harmonic transition-state theory on optB88-vdW//rev-vdW-DF2 gives the dissociation of AlH2(hfac)* into AlH2* and hfac* on Ru(0001) (hfac: hexafluoroacetylacetonate) (remark: the same calculation in rev-vdW-DF2 missed its lab check on barriers) a log10 of the forward rate constant in s⁻¹ (200 °C) of 0.2, a log10 of the forward rate constant in s⁻¹ (300 °C) of 2.4, a log10 of the forward rate constant in s⁻¹ (400 °C) of 4.0, a log10 of the backward rate constant in s⁻¹ (300 °C, per site at unit coverages) of 10.6 and a log10 of the reaction probability per collision from the gas (300 °C) of 0.0.
harmonic transition-state theory on optB88-vdW//rev-vdW-DF2 gives the reaction Mo(C6H6)2* + O* → Mo(C6H6)* + cyclo[CH(O)CHCHCHCHCH]* on Mo(110) (remark: the same calculation in rev-vdW-DF2 missed its lab check on barriers; the path may rise further; only an estimate, as no saddle converged) a log10 of the forward rate constant in s⁻¹ (200 °C, per site at unit coverages) of -0.9, a log10 of the forward rate constant in s⁻¹ (300 °C, per site at unit coverages) of 1.3, a log10 of the forward rate constant in s⁻¹ (400 °C, per site at unit coverages) of 2.9 and a log10 of the backward rate constant in s⁻¹ (300 °C, per site at unit coverages) of -9.6.